According to DFT (PBE), IrPtGe₂ (space group No. 31) (remark: doubtful: it includes the strain energy of another functional's geometry) has a formation energy of -0.35 eV/atom.

At the LAK level, a neutral P vacancy in Al2NP (space group P3m1) (under -2% of biaxial strain in the (0001) plane (on the ordered crystal's own axes), 36-atom cell) shows a total magnetic moment per cell of 1 Bohr magnetons and a largest local spin magnetic moment μ_spin of 0.137 Bohr magnetons.

At the DFT (PBE) level, Na(Hf) in ordered Hf₀.₅Zr₀.₅N (space group No. 187) (11.1% Na) (remark: doubtful: the average over energy may be far from the value at the Fermi level itself, and can even change the other way) shows a DOS within ~0.4 eV of EF of 0.259 states/eV per atom.

At the r2SCAN meta-GGA level, the (100) surface of Te (space group Cmmm) (11.3 Å film) shows a vacuum work function of 4.74 eV. Experiment gives Te (A8, P3121) a work function of 4.76 eV (photoelectric).

According to MACE-MPA-0+D3(BJ) (machine-learned potential), V(O)× in rutile titanium(IV) oxide (space group No. 136) (24-atom cell, O-rich) has a defect formation energy of 4.93 eV.

At the DFT (PBE) level, the B1 titanium(IV) carbide (001) surface (6.5 Å film) shows a DOS within ~0.2 eV of EF of 0.190 states/eV per atom.

According to DFT (PBE), V(Mg)× in ordered Mg₀.₅Zn₀.₅O (space group No. 156) (under -1% of biaxial strain in the (0001) plane, 36-atom cell) has a total magnetic moment per cell of 1.999 Bohr magnetons and a largest local spin magnetic moment μ_spin of 0.264 Bohr magnetons.

At the DFT (PBEsol) level, a neutral S vacancy in a sheet of H2Al2SO3 (32-atom cell) (remark: doubtful) shows an E_vac − E_CBM of 1.23 eV.

According to SevenNet-l3i5 (machine-learned potential), Cuᵢ× in ordered Ge₂.₅Si₀.₅N₄ (space group No. 6) (28-atom cell, from the pure elements) has a defect formation energy of 2.07 eV.

According to DFT (PBE), Zr substituting for Lu (site 1 of 3) in YLuO3 (space group P3m1) (11.1% Zr) has an a of 3.638 Å, a c of 17.51 Å, an average bond length at the dopant site (7 nearest neighbors) of 2.301 Å and a volumetric strain based on volume per atom of -0.427 %.

According to DFT (PBEsol), a (001) film of NiAs2 (about 9 Å thick, with Pd for the outermost Ni) has an average nearest-neighbor distance ⟨dNN⟩ of 2.350 Å, a thickness d from the bottommost to the topmost atom of 7.232 Å and a nearest-neighbour distance from a substitution site to the rest of the slab of 2.417 Å.

At the DFT (PBEsol) level, Pb(Zr) in ZrMoN₂ (space group No. 156) (1 in 9) shows a DOS within ~0.4 eV of EF of 0.386 states/eV per atom.

According to DFT-LDA, a sheet of CdPSe3 (space group R-3) (2 layers) has a computed minimum direct band gap of 1.294 eV.

According to r2SCAN meta-GGA, ZnCdGeSiO6 (space group R3) has a formation energy of -2.00 eV/atom.

At the DFT (PBEsol) level, a neutral N vacancy in wurtzite AlN (space group P63mc) (36-atom cell) shows a computed maximum bandgap in the neighbourhood of the Fermi energy of 2.784 eV and a computed energy gap between occupied and unoccupied states of 0.000 eV. In experiments on undoped AlN (wurtzite, P63mc), the band gap is 6.28 eV (300 K).

According to MACE-MPA-0 (machine-learned potential), the In₂AlAs₂Sb (112̄0) surface (space group No. 156) (6.5 Å film) has an E_surf of 0.48 J/m².

At the r2SCAN meta-GGA level, ordered InP₀.₂₅As₀.₇₅ (space group No. 38) shows a computed energy band gap of 0.31 eV.

At the DFT (PBE) level, the TiTaGe₂ (010) surface (space group No. 38) (9.1 Å film) shows a vacuum work function of 3.77 eV.

According to TPSS, Ti3Nb3Al2C4 (space group P3m1) has a DOS within ~0.4 eV of EF of 0.317 states/eV per atom.

At the vdW-DF-cx level, a sheet of BiSbSe2Te (space group C2/m) (2 layers) shows a directionally averaged hole effective mass (harmonic mean) of 0.311 m0.

According to DFT (PBE), Si₄GeC₃ (space group No. 215) (remark: doubtful) has a DOS within ~0.4 eV of EF of 0.093 states/eV per atom.

According to DFT (PBE), V(Zr)× (site 2 of 2) in ordered Hf₀.₂₅Zr₀.₇₅O₂ (space group No. 25) (24-atom cell, from the pure elements) has a defect formation energy of 16.17 eV.

According to DFT (PBE), C(Al)× in TiNbAlC (space group No. 164) (32-atom cell) has a DOS within ~0.4 eV of EF of 0.433 states/eV per atom.

At the DFT-LDA level, the elemental manganese (110) surface (space group No. 225) (13.5 Å film) (remark: doubtful) shows a DOS within ~0.2 eV of EF of 1.447 states/eV per atom.